Sr<sub>2</sub>Pt<sub>2</sub>In (space group C2/c); r²SCAN; average Bader volume of Sr 19.4 Å³; average Bader volume of Pt 30.0 Å³; average Bader volume of In 27.1 Å³
copper aluminum diselenide (space group R3m); r²SCAN; average Bader volume of Cu 15.1 Å³; average Bader volume of Al 7.1 Å³; average Bader volume of Se 32.6 Å³
C<sub>17</sub>H<sub>10</sub>ClF<sub>4</sub>N<sub>3</sub> (space group P-1); r2SCAN+rVV10; average Bader volume of C 8.4 Å³; average Bader volume of H 6.4 Å³; average Bader volume of N 16.5 Å³; average Bader volume of Cl 29.8 Å³; average Bader volume of F 15.7 Å³
Y<sub>2</sub>Zn<sub>5</sub>Ga<sub>3</sub> (space group P-4m2); r²SCAN; average Bader volume of Y 16.7 Å³; average Bader volume of Zn 17.4 Å³; average Bader volume of Ga 19.6 Å³
Gd<sub>2</sub>W<sub>2</sub>O<sub>9</sub> (space group P-1); r²SCAN; average Bader volume of Gd 14.1 Å³; average Bader volume of W 9.4 Å³; average Bader volume of O 13.0 Å³
La<sub>7</sub>Pd<sub>5</sub>In<sub>6</sub>Ge<sub>3</sub> (space group P-6); r²SCAN; average Bader volume of La 23.5 Å³; average Bader volume of Pd 23.8 Å³; average Bader volume of In 26.8 Å³; average Bader volume of Ge 24.7 Å³
AgCrMo<sub>2</sub>O<sub>8</sub> (space group P-3m1); r2SCAN+U; average Bader volume of Ag 18.4 Å³; average Bader volume of Cr 7.5 Å³; average Bader volume of Mo 10.9 Å³; average Bader volume of O 15.7 Å³
Y<sub>2</sub>Ga<sub>3</sub>Ge<sub>2</sub> (space group C2/m); r²SCAN; average Bader volume of Y 16.1 Å³; average Bader volume of Ga 20.1 Å³; average Bader volume of Ge 23.9 Å³
Yb2Ni7 (space group R-3m); r²SCAN; average Bader volume of Yb 14.4 Å³; average Bader volume of Ni 13.4 Å³
Ba<sub>2</sub>Rh<sub>3</sub>Bi<sub>4</sub> (space group Fmmm); r2SCAN+rVV10; average Bader volume of Ba 26.8 Å³; average Bader volume of Rh 21.5 Å³; average Bader volume of Bi 31.1 Å³
Y<sub>3</sub>Ir<sub>3</sub>Si (space group C2/m); r²SCAN; average Bader volume of Y 15.2 Å³; average Bader volume of Ir 28.1 Å³; average Bader volume of Si 12.3 Å³
V<sub>2</sub>RuIr<sub>5</sub> (space group Pbam); r²SCAN; average Bader volume of V 8.5 Å³; average Bader volume of Ru 13.7 Å³; average Bader volume of Ir 15.9 Å³
RuBi4 (space group P4/nbm); r2SCAN+rVV10; average Bader volume of Ru 20.1 Å³; average Bader volume of Bi 28.1 Å³
BaSrMgWO<sub>6</sub> (space group F-43m); r²SCAN; average Bader volume of Ba 20.5 Å³; average Bader volume of Sr 16.5 Å³; average Bader volume of Mg 4.5 Å³; average Bader volume of W 8.4 Å³; average Bader volume of O 13.2 Å³
CrTeSe<sub>4</sub> (space group P2/m); r2SCAN+rVV10; average Bader volume of Cr 10.6 Å³; average Bader volume of Te 21.0 Å³; average Bader volume of Se 28.0 Å³
cesium tetrachlorochromate(II) (space group I4/mmm); r2SCAN+U+rVV10; average Bader volume of Cs 37.1 Å³; average Bader volume of Cr 11.3 Å³; average Bader volume of Cl 30.7 Å³
InAlN2 (space group Pna21); r²SCAN; average Bader volume of In 14.5 Å³; average Bader volume of Al 3.9 Å³; average Bader volume of N 16.2 Å³
LaRh12B6 (space group R-3m); r²SCAN; average Bader volume of La 20.9 Å³; average Bader volume of Rh 14.5 Å³; average Bader volume of B 7.4 Å³
Na<sub>2</sub>LuF<sub>6</sub> (space group P1); r²SCAN; average Bader volume of Na 8.1 Å³; average Bader volume of Lu 10.9 Å³; average Bader volume of F 13.3 Å³
D019 MoRh<sub>3</sub>; r²SCAN; average Bader volume of Mo 12.5 Å³; average Bader volume of Rh 14.5 Å³
Ti5Si2As (space group I4/mcm); r²SCAN; average Bader volume of Ti 11.8 Å³; average Bader volume of Si 20.0 Å³; average Bader volume of As 23.8 Å³
C<sub>12</sub>H<sub>10</sub>O<sub>16</sub>Tb<sub>2</sub> (space group P-1); r2SCAN+rVV10; average Bader volume of Tb 13.3 Å³; average Bader volume of H 2.6 Å³; average Bader volume of C 7.5 Å³; average Bader volume of O 15.2 Å³
CsCo(SeO<sub>4</sub>)<sub>2</sub> (space group P-1); r2SCAN+U; average Bader volume of Cs 36.8 Å³; average Bader volume of Co 7.5 Å³; average Bader volume of Se 8.4 Å³; average Bader volume of O 16.0 Å³
In<sub>5</sub>Bi (space group Cmmm); r²SCAN; average Bader volume of In 26.8 Å³; average Bader volume of Bi 32.6 Å³
VRh (space group Cmmm); r²SCAN; average Bader volume of V 9.6 Å³; average Bader volume of Rh 17.3 Å³
Tl<sub>3</sub>Sn<sub>2</sub>TaSe<sub>6</sub> (space group C2/m); r2SCAN+rVV10; average Bader volume of Tl 29.9 Å³; average Bader volume of Sn 22.2 Å³; average Bader volume of Ta 14.2 Å³; average Bader volume of Se 29.7 Å³
HfSnSi<sub>2</sub>O<sub>7</sub> (space group C2); r²SCAN; average Bader volume of Hf 10.3 Å³; average Bader volume of Sn 19.1 Å³; average Bader volume of Si 2.8 Å³; average Bader volume of O 14.9 Å³
LiBaUTe<sub>3</sub> (space group Cmcm); r2SCAN+rVV10; average Bader volume of Li 3.8 Å³; average Bader volume of Ba 29.2 Å³; average Bader volume of U 24.4 Å³; average Bader volume of Te 47.7 Å³
La2Pt3AuSb4 (space group P-4m2); r²SCAN; average Bader volume of La 23.4 Å³; average Bader volume of Pt 24.8 Å³; average Bader volume of Au 23.6 Å³; average Bader volume of Sb 22.4 Å³
Ba<sub>5</sub>PdAg<sub>2</sub>O (space group Cmc2<sub>1</sub>); r²SCAN; average Bader volume of Ba 34.3 Å³; average Bader volume of Pd 42.7 Å³; average Bader volume of Ag 49.5 Å³; average Bader volume of O 19.3 Å³
LaZn<sub>2</sub>Al<sub>5</sub> (space group Immm); r²SCAN; average Bader volume of La 23.6 Å³; average Bader volume of Zn 23.4 Å³; average Bader volume of Al 15.8 Å³
Sc<sub>3</sub>CSe (space group P2<sub>1</sub>/m); r²SCAN; average Bader volume of Sc 14.2 Å³; average Bader volume of C 19.7 Å³; average Bader volume of Se 29.3 Å³